DFT results

Compound & Space group & Functional & Electronic density of states near the Fermi level (within about 0.4 eV) [states/eV per atom] \\
\hline
Ti2V3Cu & R-3m & SG4 & 1.218 \\